Simulation summary

CH<sub>3</sub>CH<sub>2</sub>OH* → CH<sub>3</sub>CH<sub>2</sub>O* + H* on EtCp-precovered Ru(0001) (1.9 EtCp/nm²), periodic surface cell of 1.59 square nanometres by harmonic transition-state theory on optB88-vdW//rev-vdW-DF2 (remark: the same calculation in rev-vdW-DF2 missed its lab check on clean surfaces' barriers) → decadic logarithm of the forward rate coefficient in s⁻¹ at 200 °C 8.6, decadic logarithm of the forward rate coefficient in s⁻¹ at 300 °C 9.4, decadic logarithm of the forward rate coefficient in s⁻¹ at 400 °C 10.0, log10 of the reverse reaction rate per site in s⁻¹ at unit coverages and 300 °C 2.1
reaction MoCp(CO)2(NO)* → Mo(cyclo[CCHCHCHCH])(CO)2(NO)* + H* on Mo(110) by harmonic transition-state theory on optB88-vdW//rev-vdW-DF2 (remark: the same calculation in rev-vdW-DF2 missed its lab check on barriers; it probably has a faster way to split) → decadic logarithm of the forward rate coefficient in s⁻¹ at 200 °C -7.6, decadic logarithm of the forward rate coefficient in s⁻¹ at 300 °C -4.1, decadic logarithm of the forward rate coefficient in s⁻¹ at 400 °C -1.6, log₁₀ of the surface reaction probability per collision from the gas phase at 300 °C 0.0